γ-Nb4N3 by r²SCAN → heat of formation -1.14 eV atom⁻¹
GdGaO3 [No. 62] by HSE → heat of formation -2.77 eV atom⁻¹
Cs2MgH4 [No. 139] by r²SCAN → heat of formation -0.33 eV atom⁻¹
KNaSO4 [No. 156] by r²SCAN → heat of formation -2.00 eV atom⁻¹
MgPdTe [No. 216] by r²SCAN → heat of formation -0.74 eV atom⁻¹
SrCu2O2 [No. 141] by GGA-PBEsol → heat of formation -1.40 eV atom⁻¹
AgCoF6 [P-1] by r2SCAN+U+rVV10 → heat of formation -1.62 eV atom⁻¹
InAlN2 [No. 33] by r²SCAN → heat of formation -0.85 eV atom⁻¹
rutile CrO2 by r²SCAN → heat of formation -2.19 eV atom⁻¹ [experiment: formation enthalpy = -139.4 kcal/mol (298 K)]
CdSb2O6 [No. 162] by r²SCAN → heat of formation -1.54 eV atom⁻¹
HfVI6 [No. 146] by r2SCAN+U → heat of formation -0.96 eV atom⁻¹
CuSbS [Pnma] by HSE → heat of formation -0.23 eV atom⁻¹